First-principles data

compound	symmetry	case	theory	remark	result
Al3PAs2	Imm2	+2% [100] uniaxial strain	PBE	-	strain energy 2.998 meV per atom; longitudinal stress in uniaxial tension (+) or compression (−) 2.135 GPa
MgSnAs2	R3m	+1.5% [0001] uniaxial strain	PBEsol	-	strain energy 1.263 meV per atom; longitudinal stress in uniaxial tension (+) or compression (−) 0.880 GPa
YSc2AlN4	I4/mmm	-1.2% [001] uniaxial strain	PET-MAD-S 1.6 (machine-learned potential)	-	strain energy 2.210 meV per atom; longitudinal stress in uniaxial tension (+) or compression (−) -5.089 GPa
Si7C	Amm2	-2.4% biaxial strain in the (001) plane	PET-OMat-S (machine-learned potential)	-	strain energy 10.85 meV per atom; mean in-plane stress (negative in compression) -4.194 GPa
NaNCO	R3m	+1.6% [0001] uniaxial strain	PBE	-	strain energy 0.578 meV per atom; longitudinal stress in uniaxial tension (+) or compression (−) 1.169 GPa
TiCoSi	P-62m	+1.5% [0001] uniaxial strain	PET-OMat-S (machine-learned potential)	-	strain energy 1.484 meV per atom; longitudinal stress in uniaxial tension (+) or compression (−) 2.423 GPa
AgInTe2	R3m	+1.6% equibiaxial strain in (11-20), other strain components zero	PET-MAD-S 1.6 (machine-learned potential)	-	strain energy 4.239 meV per atom; mean in-plane stress (negative in compression) 1.170 GPa
CaGaGeH	P3m1	biaxially strained by +2% in the (0001) plane	PBEsol	-	strain energy 7.013 meV per atom; mean in-plane stress (negative in compression) 3.219 GPa
PtSSe	-	two-dimensional (2D) nanosheet, +0.8% in-plane biaxial strain	MS2	-	strain energy 1.430 meV per atom; mean in-plane 2D stress (positive = tensile) 0.838 N/m
Ga4PAs2Sb	R3m	+3% biaxial strain in the (0001) plane	PET-OMAD-S (machine-learned potential)	-	strain energy 16.34 meV per atom; mean in-plane stress (negative in compression) 3.561 GPa
glaserite-type K3NaCr2O8	-	+1% [0001] uniaxial strain	SevenNet-0 (machine-learned potential)	-	strain energy 0.234 meV per atom; longitudinal stress in uniaxial tension (+) or compression (−) 0.444 GPa
In4TeSeS2	Pm	biaxially strained by -1.5% in the (001) plane	MACE-MPA-0 (machine-learned potential)	doubtful: it relaxed to a cell whose proportions differ from the given one's by over 8%	strain energy 1.584 meV per atom; mean in-plane stress (negative in compression) -0.612 GPa